formula & symmetry & case & functional & remark & work function [eV] \\
\hline
La$_{4}$GeSb(001) surface & P2$_{1}$/m & 8.6 Å film & HSE06 & - & 3.51 \\
Pd2AgCu3 & - & (101) film, about 8 Å thick ({310} on the underlying cubic axes), with Ni for the outermost Cu & r2SCAN & doubtful & 4.34 \\
BaMgAu$_{2}$ & - & thin film exposing the (11$\bar{2}$0) face, about 14 Å thick (on the ordered crystal's own axes), with Ag for the outermost Au & PBEsol & - & 3.26 \\
Mg$_{3}$WRh$_{4}$(100) surface & I4/mmm & 4.3 Å film & WC & - & 3.72 \\
Rh$_{3}$Cu(11$\bar{2}$0) surface & P$\bar{6}$m2 & 8.0 Å film & LDA & - & 4.88 \\
Zn$_{2}$Al$_{3}$(10$\bar{1}$0) surface & P$\bar{3}$m1 & 9.7 Å film & HSE06 & - & 4.04 \\
TaMo3S4Se4 & Pm & sheet, 2 layers & rev-vdW-DF2 & doubtful & 5.48 \\
TaReSi & P-62m & (10-10) surface, 11.8 Å film & r²SCAN+SOC & - & 4.65 \\
TaIr(001) surface & I4$_{1}$/amd & 10.4 Å film & HSE06 & - & 4.44 \\
ScAl$_{2}$Si$_{2}$(0001) surface & P$\bar{3}$m1 & 18.5 Å film & HSE12 & - & 4.05 \\
Ca3Au4Ge2 & C2/m & (110) surface, 8.2 Å film & r²SCAN+SOC & - & 3.46 \\
LaRhGe2 & Cmcm & (001) surface, 8.7 Å film & HISS & - & 4.11 \\
TiNb$_{2}$Mo(110) surface & F$\bar{4}$3m & 4.5 Å film & LDA & - & 4.17 \\
ZrMoSi & Pnma & (100) surface, 3.5 Å film & BLYP & - & 2.46 \\
Lu5Ir2 & C2/c & (001) surface, 3.5 Å film & HSE06 & - & 2.65 \\
IrPtGe$_{4}$ & - & thin film exposing the (110) face, about 8 Å thick & HSE06 & - & 4.89 \\
ZrTiCu(100) surface & P4/nmm & 6.1 Å film & r²SCAN+rVV10 & - & 3.52 \\
Pd$_{8}$Al(001) surface & I4/mmm & 5.8 Å film & r2SCAN & - & 4.91 \\
Hf$_{4}$ZrC$_{2}$N$_{3}$(100) surface & C2/m & 9.3 Å film & HSE12 & - & 3.79 \\
RuIrPd(11$\bar{2}$0) surface & P3m1 & 6.8 Å film & r²SCAN+SOC & - & 4.64 \\
Hf$_{2}$Zr$_{2}$S$_{5}$Te$_{3}$ & Pm & 2D sheet, 3 layers & rVV10 & doubtful & 5.17 \\
Hf$_{4}$VC$_{5}$(001) surface & I4/mmm & 11.2 Å film & rev-vdW-DF2 & - & 4.30 \\
Ca$_{4}$Sn$_{2}$N & - & thin film exposing the (001) face, about 7 Å thick (on the ordered crystal's own axes) & PBEsol & - & 3.26 \\
TiW(110) surface & Cmme & 3.9 Å film & r2SCAN & - & 3.96 \\
Lu$_{2}$Cu$_{2}$In(100) surface & P4/mbm & 7.2 Å film & r²SCAN+D3(BJ)-ATM & - & 3.42 \\
YZn$_{2}$Ga & - & thin film exposing the (10$\bar{1}$0) face, about 7 Å thick (on the ordered crystal's own axes), with Dy for the outermost Y & r2SCAN & - & 2.98 \\
MgPdAu$_{6}$(100) surface & I4/mmm & 6.0 Å film & r2SCAN & - & 4.83 \\
FePt$_{3}$Ga(010) surface & C2/c & 21.7 Å film & TM & - & 5.28 \\
Sn4S5 & I4/m & (001) surface, 8.3 Å film & HSE06 & - & 4.67 \\
PtNi$_{3}$Si$_{4}$(001) surface & P2$_{1}$/m & 11.3 Å film & r2SCAN & - & 4.59 \\
TiMo$_{2}$(110) surface & I4/mmm & 4.4 Å film & r2SCAN & - & 4.49 \\
MgY$_{2}$Sc(110) surface & P4mm & 9.9 Å film & r²SCAN+D3(BJ)-ATM & - & 3.16 \\